- SrCa$_{7}$Sc$_{16}$Se$_{32}$ (space group C2/m): HSEsol E$_{form}$ -2.0 eV atom⁻¹
- AuSi (space group Pnma): r2SCAN+rVV10 E$_{form}$ 0.1 eV atom⁻¹
- ordered Ga$_{1.5}$Al$_{0.5}$O$_{3}$ (space group P$\bar{1}$): r²SCAN E$_{form}$ -2.4 eV atom⁻¹
- Y$_{8}$P$_{3}$S$_{4}$ (space group C2/m): r²SCAN E$_{form}$ -2.0 eV atom⁻¹
- titanium trisulfide (TiS$_{3}$) (space group P2$_{1}$/m): HSE06+D3 E$_{form}$ -1.2 eV atom⁻¹
- orthorhombic Sc₃AuN (space group Imma): r²SCAN E$_{form}$ -1.3 eV atom⁻¹
- Bi$_{7}$AuAs$_{8}$S$_{24}$ (space group P1): r2SCAN+rVV10 E$_{form}$ -0.2 eV atom⁻¹
- MnFe8 (space group I4/mmm): r²SCAN E$_{form}$ 0.0 eV atom⁻¹
- TiGeSb (space group P4/nmm): r²SCAN E$_{form}$ -0.4 eV atom⁻¹
- LiIrCu (space group C2/m): r²SCAN E$_{form}$ -0.1 eV atom⁻¹
- SrIrIn$_{4}$ (space group Pmma): r2SCAN+rVV10 E$_{form}$ -0.5 eV atom⁻¹
- ordered Mg$_{2}$Ge$_{0.0625}$Si$_{0.9375}$ (space group Im$\bar{3}$m): r2SCANh E$_{form}$ -0.2 eV atom⁻¹
- Ca$_{16}$YZr$_{15}$O$_{48}$ (space group P$\bar{1}$): r2SCAN0 E$_{form}$ -3.6 eV atom⁻¹
- Na2CO3 (space group P63/mmc): r²SCAN E$_{form}$ -1.9 eV atom⁻¹ [experiment: Na2CO3 (C2/m): formation enthalpy -1131 kJ/mol (298 K)]
- SrNi$_{2}$Ga$_{2}$ (space group I4/mmm): r²SCAN E$_{form}$ -0.4 eV atom⁻¹
- NdTeSe2 (space group Cmcm): optB86b-vdW E$_{form}$ -1.3 eV atom⁻¹
- silicon hexaboride (SiB$_{6}$) (space group R$\bar{3}$m): r²SCAN E$_{form}$ 0.0 eV atom⁻¹ [experiment: SiB6 (phase not stated): formation enthalpy -122 kJ/mol, or -0.181 eV/atom]
- ZnGeAsP (space group Cc): r2SCAN+rVV10 E$_{form}$ -0.2 eV atom⁻¹
- A15 Nb$_{3}$Te: LDA E$_{form}$ -0.2 eV atom⁻¹
- CaNi4B4 (space group P42/n): r²SCAN E$_{form}$ -0.3 eV atom⁻¹
- ordered MoTe$_{1.5}$Se$_{0.5}$ (space group P3m1): HSE06+D3 E$_{form}$ -0.4 eV atom⁻¹
- Tb$_{4}$Zn$_{5}$Ge$_{6}$ (space group Cmc2$_{1}$): r²SCAN E$_{form}$ -0.6 eV atom⁻¹
- ScSbO$_{4}$ (space group Cmmm): r²SCAN E$_{form}$ -2.6 eV atom⁻¹
- Sc3AsTe3 (space group P21/m): r²SCAN E$_{form}$ -1.4 eV atom⁻¹
- LiIn$_{2}$AsSe$_{2}$ (space group I$\bar{4}$m2): r2SCAN+rVV10 E$_{form}$ -0.8 eV atom⁻¹
- CaAg$_{16}$Cd$_{7}$Si$_{8}$S$_{32}$ (space group Cm): r2SCANh E$_{form}$ -0.7 eV atom⁻¹
- SrNiIn$_{4}$ (space group Pmma): r²SCAN E$_{form}$ -0.4 eV atom⁻¹
- Ba$_{2}$Ni$_{6}$As$_{5}$ (space group I4/mmm): r²SCAN E$_{form}$ -0.6 eV atom⁻¹
- La$_{3}$AsN$_{2}$ (space group Pmmn): r²SCAN E$_{form}$ -1.6 eV atom⁻¹
- BaAl2Sb2O7 (space group R32): r²SCAN E$_{form}$ -2.5 eV atom⁻¹
- Sr$_{2}$CuZn$_{2}$ (space group C2/m): r2SCAN+rVV10 E$_{form}$ -0.1 eV atom⁻¹
- orthorhombic strontium stannate (space group Pnma): r2SCAN+rVV10 E$_{form}$ -2.6 eV atom⁻¹